r2SCAN + Kubo-Greenwood on PBEsol geometries predicts that randomly placed F atoms on Ni sites in NiAl (Pm-3m) (11.8 per 100 lattice sites, or 24% of the Ni sites, atoms at rest, averaged over directions) (remark: the lattice partly rebuilt itself on relaxing) has an electrical resistivity in the T → 0 limit of 120 uOhm cm and a residual electrical resistivity normalized by defect concentration of 10 μΩ cm per % of sites. r2SCAN + Kubo-Greenwood on PBEsol geometries predicts that randomly placed Re atoms on Cu sites in Cu (Fm-3m) (12.0 per 100 lattice sites, atoms at rest, averaged over directions) has an electrical resistivity in the T → 0 limit of 149 uOhm cm and a residual electrical resistivity normalized by defect concentration of 12 μΩ cm per % of sites.